Calculated properties

- substitutional Cl on the O site in amorphous In-Zn-O (In:Zn = 1:2), O site originally coordinated by two Zn (1.95, 2.03 Å) and two In (2.12, 2.51 Å), Fermi level at the CBM, relative to ½Cl2 and ½O2: HSE06 (relaxed in HSE06) (remark: a learned potential made the glass; not checked against measurements; one site in one model) charged-state formation energy (q = +1) 0.75 eV
- dissociation of adsorbed NHN into adsorbed N2 and H on Rh(111): RPBE//rev-vdW-DF2 (remark: the saddle is mainly another motion than the bond's breaking) E_TS − E_IS, with the adsorbed reactant as initial state 0.50 eV
- AlCl3 adsorbed on Pt(111), with a quarter layer of O in fcc hollows (2×2), coverage 0.94 per nm², intact: r2SCAN+rVV10 (remark: not checked against measurements) E(adsorbate/surface) − E(surface) − ½E(Al2Cl6) -1.38 eV
- lone Al atom on a substrate-free pristine 1T-TiS2 single layer: r2SCAN+rVV10 (remark: not checked against measurements; assumes that the spin changes freely) energy barrier for passing through the monolayer from the landing site 2.18 eV, penetration barrier through the sheet from the most stable site 2.20 eV
- interstitial O near the interface of amorphous Al2O3 on amorphous InGa3Zn2O8, 1.6 Å into the amorphous InGa3Zn2O8 from interface 2, bonded to 1 O at charge +2, bonded to 2 Ga + 1 Zn at charge -2: HISS (remark: one site in one model; shallow levels aren't counted; includes a wider rearrangement of the stack) lowest-formation-energy charge state with the Fermi level at the valence band edge of amorphous InGa3Zn2O8 2 e, stable charge state with the Fermi level at the conduction band minimum of a-InGa3Zn2O8 -2 e
- Re on W's site beside an adatom of H in free-standing monolayer 2H-WSe2: rev-vdW-DF2 (remark: the same atoms are lower as another defect; such values missed their lab check) E(0/-1) - E_VBM 1.88 eV, E_CBM - E(0/-1) -0.28 eV, (0/-1) charge transition level relative to the vacuum level -3.43 eV
- surface reaction CHCCHC_ads → CHCCH_ads + C_ads over Ir(111): RPBE//rev-vdW-DF2 E_TS − E_IS, with the adsorbed reactant as initial state 1.59 eV
- gaseous InMe(acac), name: (acetylacetonato)(methyl)indium: binary-encounter-Bethe (BEB) theory on Hartree-Fock orbitals with an ωB97M-V threshold (remark: not checked against measurements) maximum total electron ionization cross section σ_max 20.6 Å², E(σ_max) for electron-impact ionization 80 eV